| compound | space group | functional | calculated band gap [eV] |
|---|---|---|---|
| Ba2Ga2O5 | Pbca | HSE06 | 4.82 |